Calculated properties

transition-state theory on r2SCAN+rVV10 predicts that the reaction O-ZrCl(OH)2* + H2O → O-Zr(OH)3* + HCl (co-reactant's ligand exchange; following O-H* + ZrCl4 → O-ZrCl3* + HCl and then O-ZrCl3* + H2O → O-ZrCl2(OH)* + HCl and then O-ZrCl2(OH)* + H2O → O-ZrCl(OH)2* + HCl; the grafted Zr is bonded to one O and one OH of the surface) on α-cristobalite SiO2(101) surface with 4.9 single silanol groups/nm² (1.63 nm² supercell) (remark: this method missed its lab check on barriers; the products lie above the transition state; the saddle may be that of another motion) has a base-10 logarithm of the forward reaction rate (s⁻¹ per vacant site) for the gaseous reactant at 1 Torr and 100 °C of 2.4, a base-10 logarithm of the forward reaction rate (s⁻¹ per vacant site) for the gaseous reactant at 1 Torr and 200 °C of 2.5, a base-10 logarithm of the forward reaction rate (s⁻¹ per vacant site) for the gaseous reactant at 1 Torr and 300 °C of 2.6, a base-10 logarithm of the forward reaction rate (s⁻¹ per vacant site) for the gaseous reactant at 1 Torr and 400 °C of 2.7, a log10 surface reaction rate constant (s⁻¹, from the adsorbed state, 100 °C) of 2.5 and a log10 surface reaction rate constant (s⁻¹, from the adsorbed state, 200 °C) of 4.7.